First-principles data

aqueous [Zn(C4H2O4)(H2O)5], octahedral, singlet, ligand bound by 1 carboxyl O; ligand, in any protonation state: maleate by ωB97M-V/SMD//B3LYP-D4 with 12 explicit outer waters => total charge on the outer waters from IAO population analysis 0.03 e
non-crystalline In–Ga–Zn oxide with [In]:[Ga]:[Zn] = 3:1:1, In atom (with a share of the trapped electrons; neighbours O at 2.15, 2.18, 2.21, 2.22 and 2.25 Å; nearest metal In at 2.89 Å; 2.55 Å from the defect) at interstitial H (charge -1; as a hydroxyl; nearest metals Zn at 2.3 Å, Zn at 2.5 Å, In at 2.5 Å, In at 2.8 Å and Ga at 3.0 Å) by LAK on r2SCAN geometries (remark: such values missed their lab check, which had only other elements; a learned potential made the glass; metals trap two of the electrons, and in HSE06 such forms are almost never as stable as charge +1; includes a lasting rearrangement of the glass) => nuclear quadrupole interaction constant C_Q(¹¹⁵In) 132 MHz, EFG asymmetry parameter η 0.81
Ce-doped t-HfO2 (P42/nmc, 12.5% cation substitution, dopants clustered on adjacent sites), Hf28Ce4O64 supercell, zero stress by r2SCAN (remark: not checked against measurements; the tetragonal cell is distorted, and is tetragonal only on average) => calculated E_gap (counting any defect levels) 2.35 eV
the reaction Ru(Me-amd)* → Ru(CH3NC(CH3)NCH2)* + H* on Ru(0001), Me-amd: N,N'-dimethylacetamidinate by r2SCAN+rVV10//rev-vdW-DF2 (remark: the same calculation in rev-vdW-DF2 missed its lab check) => ETS − EIS, with the adsorbed reactant as initial state 0.25 eV
surface decomposition of CH3CHC* to CH2CHC* + H* on the Al termination of RuAl(100) by harmonic transition-state theory on optB88-vdW//rev-vdW-DF2 (remark: the same calculation in rev-vdW-DF2 missed its lab check on barriers) => decadic logarithm of the forward rate coefficient in s⁻¹ at 200 °C 0.1, decadic logarithm of the forward rate coefficient in s⁻¹ at 300 °C 2.2, decadic logarithm of the forward rate coefficient in s⁻¹ at 400 °C 3.7, 300 °C reverse rate constant per site at unit coverages, log10(k/s⁻¹) 0.2
A-lanthana, (Ge_La + V_O) complex, lowest-energy configuration for each charge state by r2SCAN (remark: not checked against measurements) => relaxation volume for q = +3, EF at the VBM 3.9 Å^3, relaxation volume ΔV_rel of the +3 charge state, Fermi energy at the conduction band edge 4.8 Å^3, change in formation energy per unit tensile biaxial strain in the (001) plane for charge state +3 with the Fermi level at the valence band maximum 254 meV/%, minimum ∂E_form/∂ε over orientations, uniaxial tension along [100] with lateral relaxation, charge state +3, Fermi level at Ev -15 meV/%, maximum strain derivative of the defect formation energy over orientations, uniaxial tension along [100], charge state +3, Fermi level at the VBM 87 meV/%
β-Si3N4(0001) terminated with 6.0 NH2 and 6.0 NH groups per nm², reaction N-H* + SiH3(NiPr2) → N-SiH3* + HNiPr2 (first ligand exchange), 1.50 nm² surface cell by transition-state theory on ωB97M-V//r2SCAN+rVV10 (remark: r2SCAN+rVV10 missed its lab check on barriers) => log10 of the surface reaction rate constant in s⁻¹, starting from the adsorbed state, at 100 °C -7.4, log10 of the surface reaction rate constant in s⁻¹, starting from the adsorbed state, at 200 °C -3.3, log10 of the surface reaction rate constant in s⁻¹, starting from the adsorbed state, at 300 °C -0.6, log10 of the surface reaction rate constant in s⁻¹, starting from the adsorbed state, at 400 °C 1.3
interstitial H near the interface of amorphous SiO2 on amorphous InGaZnO4, 1.9 Å into the amorphous InGaZnO4 from interface 2, bonded to 1 O at charge +1, bonded to 1 O at charge -1 by HISS (remark: one site in one model; one charge is only metastable; the H stays a proton, with its electrons on the stack's own atoms; the same calculation in HSE06 missed its lab check) => E(+1/0) − EV, with EV of amorphous InGaZnO4 5.08 eV